First-principles data

With MACE-MPA-0 (machine-learned potential), we obtain for BaMgZnGa2 (space group I-4m2) (+1% uniaxial strain along [110]) a lowest optical phonon at the zone centre (negative if imaginary) of 67.36 cm⁻¹. Calculations on MgBeGe₂P₄ (space group I-4) (using the MgBeSn₂P₄ cell parameters) with r2SCAN yield a lowest optical phonon at the zone centre (negative if imaginary) of 133.9 cm⁻¹, a mean electronic relative permittivity of 9.850 and a long-wavelength refractive index (mean over directions) of 3.139. Calculations on Ge5SSe3Te (space group R3m) with r2SCAN yield a lowest optical phonon at the zone centre (negative if imaginary) of 34.93 cm⁻¹, a mean lattice thermal conductivity at 300 K of 1.407 W/(m K), a lattice thermal conductivity across the c axis at 300 K of 1.783 W/(m K), a lattice thermal conductivity along the c axis at 300 K of 0.657 W/(m K) and a mean lattice thermal conductivity at 300 K with a single isotope of each element of 1.418 W/(m K). With r2SCAN, we obtain for Mg₃STe₂ (space group P-3m1) a lowest optical phonon at the zone centre (negative if imaginary) of 66.83 cm⁻¹. Calculations on B19 TiAu (under biaxial strain of +1.5% in the (001) plane, other dimensions fixed) with PET-OMat-S (machine-learned potential) yield a lowest optical phonon at the zone centre (negative if imaginary) of 64.84 cm⁻¹. With PET-MAD-S 1.6 (machine-learned potential), we obtain for Zn₄SeSPo₂ (space group I-4) (+2% uniaxial strain parallel to [110]) a lowest optical phonon at the zone centre (negative if imaginary) of 53.03 cm⁻¹. Calculations on V₅Fe (space group Cmmm) with r2SCAN yield a lowest optical phonon at the zone centre (negative if imaginary) of 217.7 cm⁻¹. Calculations on YIn₄As₅ (space group I-4m2) with r2SCAN yield a lowest optical phonon at the zone centre (negative if imaginary) of 29.70 cm⁻¹. With r2SCAN, we obtain for Ni₂CuAl₃ (space group Cmmm) (under an applied pressure of 10 GPa) a lowest optical phonon at the zone centre (negative if imaginary) of 97.27 cm⁻¹. Calculations on NbRuIrCo (space group Pmmm) (under an applied pressure of 3 GPa) with HISS yield a lowest optical phonon at the zone centre (negative if imaginary) of 164.3 cm⁻¹. Calculations on hexagonal HgO (+1.6% uniaxial strain parallel to [0001]) with LDA yield a lowest optical phonon at the zone centre (negative if imaginary) of 34.77 cm⁻¹. With PBEsol, we obtain for GeSi₅ (space group P3m1) a lowest optical phonon at the zone centre (negative if imaginary) of 82.11 cm⁻¹, a mean lattice thermal conductivity at 300 K of 59.22 W/(m K), a lattice thermal conductivity across the c axis at 300 K of 66.15 W/(m K), a lattice thermal conductivity along the c axis at 300 K of 45.36 W/(m K) and a mean lattice thermal conductivity at 300 K with a single isotope of each element of 65.78 W/(m K).